{"formula": "(101) surface of α-cristobalite SiO₂ with a single-silanol density of 4.9 nm⁻²", "case": "O atom (in C3H9O4Si; bonded to O and Si) of the adsorbed product of the step O-SiHMe(OEt)* + O3 → O-SiH(OEt)(OOOMe)* (earlier: SiHMe(OEt)2 binds at O-H and loses OEt as EtOH), 0.61 nm⁻² coverage", "xc": "PBEsol ΔSCF on r2SCAN+rVV10 geometries", "remark": "its lab check passed, but had no case like this; the product may have lower forms; less sure, as electrons probably drifted into a level that the hole pulls down", "BE(O 1s) relative to E_vac of the surface prior to adsorption (single-line experimental calibration) [eV]": 538.29, "O 1s core-level shift with respect to the substrate line [eV]": 0.35}